Relaxed structures from a DFT study of interstitial H next to interstitial H in GaP (F-43m)

They can include metastable forms, forms that only their symmetry keeps from distorting, and reference structures, such as a clean host or a free molecule. Many lattices were held, and may come from another functional. Learned potentials proposed many of the starting structures, and made any amorphous part.

A supercell with the defect (108 Ga, 2 H and 108 P atoms), relaxed in r2SCAN:
218
Lattice="0 0 16.3558 0 16.3559 0 -16.3559 0 0" pbc="T T T"
Ga -10.904 0 0
Ga 0.001 -0.001 0
Ga -13.628 2.725 0
Ga -8.177 2.727 0.001
Ga -10.905 5.452 -0.001
Ga -13.629 8.178 -0.001
Ga -10.905 10.904 0
Ga -0.001 10.903 0.001
Ga -13.63 13.629 0
Ga -8.179 13.631 -0.001
P -1.342 4.066 1.339
P -4.088 6.814 1.335
P -6.835 9.563 1.341
P -14.988 1.358 1.361
P -9.541 1.363 1.362
P -4.089 1.358 1.359
P -12.267 4.089 1.363
P -6.811 4.088 1.362
P -14.992 6.815 1.361
P -9.542 6.815 1.362
P -12.267 9.541 1.363
P -1.367 9.541 1.362
P -14.993 12.267 1.362
P -9.545 12.271 1.361
P -4.089 12.272 1.359
P -12.267 14.993 1.362
P -6.816 14.993 1.362
P -1.362 14.993 1.362
Ga -13.627 -0.002 2.726
Ga -2.725 -0.001 2.725
Ga -16.348 2.717 2.727
Ga -10.905 2.725 2.726
Ga -5.453 2.716 2.725
Ga -8.18 5.45 2.724
Ga -2.708 5.415 2.688
Ga -13.63 5.452 2.726
Ga -16.354 8.18 2.723
Ga -10.904 8.178 2.726
Ga -5.468 8.213 2.689
Ga -13.629 10.905 2.726
Ga -8.185 10.912 2.727
Ga -2.725 10.915 2.725
Ga -16.353 13.632 2.725
Ga -10.906 13.631 2.726
Ga -5.453 13.631 2.725
Ga -8.181 16.354 2.725
P -12.267 1.363 4.089
P -6.819 1.358 4.089
P -1.359 1.358 4.089
P -14.992 4.087 4.089
P -9.542 4.088 4.088
P -4.089 4.063 4.088
P -12.267 6.815 4.089
P -6.827 6.815 4.089
H -4.461 6.808 4.101
H -3.714 6.831 4.07
P -1.35 6.814 4.088
P -14.992 9.543 4.088
P -9.541 9.542 4.089
P -4.088 9.568 4.089
P -12.267 12.267 4.089
P -6.819 12.272 4.089
P -1.359 12.273 4.089
P -14.989 14.993 4.089
P -9.544 14.993 4.089
P -4.089 14.993 4.089
Ga -10.906 -0.002 5.452
Ga -5.453 -0.001 5.452
Ga -13.629 2.725 5.452
Ga -8.186 2.717 5.45
Ga -2.725 2.716 5.452
Ga -16.354 5.45 5.454
Ga -5.47 5.415 5.488
Ga -10.904 5.452 5.452
Ga -13.63 8.178 5.452
Ga -8.18 8.18 5.454
Ga -2.708 8.213 5.488
Ga -16.348 10.913 5.45
Ga -10.904 10.905 5.452
Ga -5.452 10.914 5.452
Ga -13.627 13.631 5.452
Ga -8.181 13.632 5.453
Ga -2.725 13.632 5.452
Ga -16.353 16.354 5.453
P -14.992 1.363 6.816
P -9.546 1.358 6.817
P -4.089 1.358 6.818
P -12.267 4.089 6.815
P -6.836 4.067 6.837
P -1.367 4.088 6.815
P -14.992 6.815 6.817
P -9.542 6.815 6.816
P -4.089 6.815 6.842
P -12.267 9.541 6.815
P -6.811 9.541 6.815
P -1.342 9.563 6.837
P -14.988 12.271 6.817
P -9.541 12.267 6.816
P -4.088 12.272 6.818
P -12.267 14.993 6.816
P -6.816 14.992 6.816
P -1.362 14.994 6.816
Ga -13.63 0 8.178
Ga -8.179 -0.001 8.178
Ga -10.906 2.725 8.178
Ga -5.45 2.716 8.188
Ga -0.001 2.727 8.177
Ga -13.629 5.452 8.179
Ga -8.186 5.453 8.187
Ga -2.725 5.451 8.188
Ga -16.348 8.177 8.187
Ga -10.905 8.178 8.179
Ga -5.453 8.178 8.188
Ga -13.628 10.904 8.178
Ga -8.177 10.903 8.177
Ga -2.727 10.914 8.187
Ga -10.904 13.629 8.178
Ga -5.453 13.632 8.18
Ga 0.001 13.631 8.178
Ga -2.725 16.354 8.18
P -12.267 1.362 9.541
P -6.817 1.357 9.546
P -1.362 1.363 9.541
P -14.992 4.088 9.541
P -9.546 4.087 9.545
P -4.089 4.085 9.546
P -12.267 6.815 9.541
P -6.819 6.815 9.546
P -1.359 6.815 9.546
P -14.988 9.543 9.545
P -9.541 9.542 9.541
P -4.088 9.545 9.546
P -12.267 12.267 9.542
P -6.816 12.267 9.541
P -1.361 12.272 9.546
P -14.992 14.993 9.541
P -9.542 14.992 9.541
P -4.089 14.993 9.543
Ga -10.904 0 10.904
Ga 0.001 0 10.904
Ga -13.63 2.725 10.904
Ga -8.179 2.725 10.905
Ga -2.725 2.723 10.906
Ga -16.353 5.451 10.906
Ga -10.906 5.452 10.905
Ga -5.453 5.451 10.905
Ga -13.627 8.178 10.905
Ga -8.181 8.179 10.906
Ga -2.725 8.179 10.905
Ga -10.904 10.904 10.904
Ga -5.453 10.906 10.906
Ga 0.001 10.904 10.905
Ga -13.63 13.63 10.904
Ga -8.179 13.63 10.904
Ga -2.726 13.632 10.906
Ga -5.452 16.354 10.906
P -14.992 1.362 12.266
P -9.542 1.362 12.267
P -4.089 1.361 12.267
P -12.267 4.088 12.267
P -6.816 4.088 12.267
P -1.362 4.088 12.266
P -14.989 6.815 12.267
P -9.544 6.815 12.267
P -4.089 6.815 12.267
P -12.267 9.542 12.267
P -6.816 9.542 12.266
P -1.362 9.542 12.267
P -14.992 12.267 12.267
P -9.542 12.267 12.267
P -4.089 12.269 12.267
P -12.267 14.993 12.267
P -6.816 14.993 12.267
P -1.362 14.993 12.267
Ga -13.63 0 13.63
Ga -8.179 0 13.63
Ga -10.904 2.725 13.63
Ga -5.453 2.723 13.628
Ga 0.001 2.725 13.629
Ga -13.627 5.452 13.629
Ga -8.181 5.451 13.628
Ga -2.725 5.451 13.628
Ga -16.353 8.179 13.627
Ga -10.906 8.178 13.629
Ga -5.453 8.179 13.628
Ga -13.63 10.904 13.63
Ga -8.179 10.905 13.629
Ga -2.725 10.906 13.628
Ga -10.904 13.63 13.63
Ga -5.452 13.632 13.628
Ga 0.001 13.63 13.63
Ga -2.726 16.354 13.628
P -12.267 1.362 14.993
P -6.816 1.363 14.993
P -1.361 1.357 14.987
P -14.988 4.087 14.988
P -9.541 4.088 14.993
P -4.089 4.085 14.987
P -12.267 6.815 14.993
P -6.819 6.815 14.987
P -1.358 6.815 14.987
P -14.993 9.542 14.993
P -9.546 9.543 14.989
P -4.089 9.545 14.988
P -12.267 12.267 14.993
P -6.817 12.272 14.987
P -1.362 12.267 14.992
P -14.992 14.992 14.992
P -9.542 14.993 14.992
P -4.089 14.993 14.991
Ga -2.728 2.716 16.345
Ga -16.347 5.453 16.346
Ga -5.453 5.451 16.344
Ga -8.186 8.177 16.347
Ga -2.725 8.178 16.344
Ga -5.45 10.914 16.346
Ga -2.725 13.632 16.353
Ga -5.453 16.354 16.353
